Task: estimate the LDA (VWN) result for BiCuO4 in Cmmm.
Answer: DOS within ~0.2 eV of E$_F$ 0.401 states/eV per atom

Task: estimate the PBEsol result for Hf$_2$Ge in I4/mcm, No. 140.
Answer: DOS within ~0.2 eV of E$_F$ 0.407 states/eV per atom

Q: What does MS2 give for Mg2HfZn3 in P4/mmm?
A: The DOS within ~0.2 eV of E$_F$ is 0.371 states/eV per atom.

Q: What does LDA give for V3Mo2 in I4/mmm (on the lattice of Ti3Mo2)?
A: The DOS within ~0.2 eV of E$_F$ is 1.166 states/eV per atom.